Simulation summary

1. Cu1 Sb3 Zr2 in P-4m2, Ge dopant on a Sb site (Ge_{Sb}) (8-fold site), 1/12 substitution: PBEsol a-axis lattice constant 3.860 Å, c-axis length 8.524 Å, mean dopant-site bond length (CN = 8) 2.775 Å, relative change in mean atomic volume -1.222 %
2. Ba2 Br2 C1 N1 P1 in Cm: r2SCAN ρ 3.802 g/cc, average nearest-neighbor distance 2.371 Å, a-axis lattice constant 9.687 Å, lattice parameter b 5.119 Å, c-axis length 8.795 Å, conventional unit cell angle β 100.2 °
3. Ni2 Pt1 Zr5 in P-4m2: r2SCAN (remark: doubtful: the cell and its end members may not have kept one structure) excess enthalpy over a mechanical mixture of P-4m2 Zr5Pt3 and P-4m2 Zr5Ni3 -0.469 meV atom⁻¹
4. Mg1 S4 Se2 Zn5 in P3m1, neutral Zn vacancy (V_{Zn}) (site 5 of 5), 36-atom simulation cell: r2SCAN mean radial displacement of the defect's first coordination shell (positive outward) 0.028 Å, largest atomic shift in the host crystal 0.087 Å